Compound  Case  Functional  Remark  Result
interstitial H near the interface of SiO2 on Si(110)  0.0 Å into the Si from interface 2, bonded to 1 O at charge +1, bonded to 1 Si at charge -1  HSE06  one site in one model; this method missed its lab check  isotropic 29Si hyperfine splitting constant of the atom bearing the most spin density, in the 0 charge state -272.2 MHz
C vacancy near the SiO$_{2}$-covered polar faces of 4H-SiC  5.8 Å into the 4H-SiC from interface 2, the C face, (000-1), of 4H-SiC against SiO2, at a site bonded to 4 Si  HSE06  one site in one model; this method missed its lab check  isotropic 29Si hyperfine splitting constant of the atom bearing the most spin density, in the -1 charge state -329.6 MHz